Calculated properties

Compound & Symmetry & System & observed & Theory & Remark & Calculated smallest direct gap [eV] \\
\hline
2H-MoSSe & P6$_3$mc & nanosheet, 1L nanosheet & - & LDA & - & 1.580 \\
ordered GeS$_{0.5}$Te$_{0.5}$ (010) & P2$_1$/m & 4.0 Å thick film & - & HISS & - & 1.195 \\
ordered Mg$_{0.2}$Zn$_{0.8}$Se$_{0.8}$Te$_{0.2}$ (010) & Imm2 & 4.1 Å thick film & - & HSE06 & - & 2.942 \\
orthorhombic yttrium indium oxide (001) & - & 5.5 Å thick film & - & r²SCAN & - & 2.478 \\
La$_2$TaN$_3$O (100) & Immm & 9.9 Å thick film & - & HISS & - & 2.155 \\
KHg$_2$AlS$_4$ (001) & I222 & 12.7 Å thick film & - & HSE06 & - & 2.963 \\
BeZn$_3$Se$_4$ & I$\bar{4}$2m & - & - & HSEsol & - & 2.788 \\
ordered SnS$_{0.5}$Se$_{1.5}$ & P$\bar{1}$ & nanosheet, thickness of 2 layers & - & SCAN+rVV10 & - & 1.098 \\
Cs$_2$PoCl$_2$Br$_4$ (101) & I4/mmm & 18.8 Å thick film & - & HSE06 & - & 3.701 \\
La$_2$NSeF (110) & C2/m & 15.1 Å thick film & - & HISS & - & 3.395 \\
BiSb$_2$GaTe$_6$ & Cm & nanosheet, 1L nanosheet & - & HSE03 & - & 0.780 \\
ordered Cd$_{0.8}$Hg$_{0.2}$Se$_{0.4}$Te$_{0.6}$ (010) & R3m & 4.5 Å thick film & - & PBEsol & - & 1.786 \\
ordered In$_{0.5}$Ga$_{0.5}$P (11$\bar{2}$0) & R$\bar{3}$m & 6.0 Å thick film & bulk In0.5Ga0.5P (alloy, F-43m): band gap = 1.98 eV & HSE06 & - & 0.742 \\
ordered Rb$_{0.5}$K$_{0.5}$Br$_{0.5}$I$_{0.5}$ (110) & P4/mmm & 10.4 Å thick film & - & r²SCAN & - & 4.746 \\
CaTlBr$_3$ & P2$_1$/m & - & - & LDA & - & 3.550 \\
PdBiTe & P213 & (001) surface, 6.6 Å film & - & r²SCAN & - & 0.528 \\
SrReO3 & C2/m & (110) surface, 15.6 Å film & - & HSE06 & - & 1.899 \\
Ca$_5$MgS$_6$ (010) & C2/m & 5.9 Å thick film & - & HSE12s & - & 2.443 \\
Ag2CdSiS3Se & Cm & (010) surface, 7.8 Å film & - & PBEsol & - & 1.653 \\
orthorhombic bismuth trifluoride & - & - & - & PBEsol & - & 4.787 \\
BeCdSe$_2$ (100) & Pmn2$_1$ & 11.7 Å thick film & - & HISS & - & 3.375 \\
ordered Cd$_{0.25}$Zn$_{0.75}$Se$_{0.75}$Te$_{0.25}$ (11$\bar{2}$0) & P3m1 & 6.2 Å thick film & - & HISS & - & 3.081 \\
ordered PbS$_{0.25}$Se$_{0.5}$Te$_{0.25}$ (11$\bar{2}$0) & R3m & 10.8 Å thick film & - & optPBE-vdW & - & 0.948 \\
GaAl$_2$Sb$_3$ (010) & Cc & 13.0 Å thick film & - & HISS+SOC & - & 1.703 \\
LiLa$_2$O$_3$H (010) & Immm & 3.7 Å thick film & - & HSE06 & - & 4.373 \\
CuAsSe (100) & Pnma & 5.8 Å thick film & - & HSE06 & doubtful & 0.324 \\
ZrMoSe$_4$ & Cm & - & - & HSE06+D3(BJ) & - & 0.625 \\
KGeTe3 & P-1 & (001) surface, 19.6 Å film & - & r²SCAN & - & 0.474 \\
Rb$_2$SnZn$_2$Te$_4$ & C2/m & - & - & HISS+SOC & - & 1.524 \\
K$_2$CdSnS$_4$ (001) & I$\bar{4}$2m & 6.7 Å thick film & - & optB88-vdW & - & 0.604 \\
CuPt-ordered GaP$_{0.5}$As$_{0.5}$ (11$\bar{2}$0) & - & 3.9 Å thick film & GaP0.5As0.5 (alloy, F-43m): smallest direct gap = 2.04 eV (polycrystal, 1e+17 carriers per cm³, 300 K, electroreflectance) & HSEsol & - & 2.667 \\
wurtzite-derived beryllium silicon nitride (010) & - & 14.4 Å thick film & - & HSE06 & - & 5.043 \\